Calculated properties

compound  case  theory  remark  ⟨εs⟩  static dielectric constant along the stacking direction  static dielectric constant along a  static dielectric tensor component εbb  static dielectric tensor component εcc
(001) TiO2/ZrO2 SL (anatase)  2 and 2 cation planes in turn, stress-free, space group P21/m, the ideal anatase cell's axes a ≤ b, single domain at 0 K and fixed strain  DFT (LDA)  the same calculation in r2SCAN+rVV10 missed its lab check  27.4  17.8  38.5  25.4  18.2